MnFe4Pd4Ni [P4mm] / WC / density of states N(E) averaged over approximately EF ± 0.2 eV: 0.689 states/eV per atom / spin polarization ratio near the Fermi energy: -49.29 % / maximum spin magnetic moment on a single atom: 3.328 μB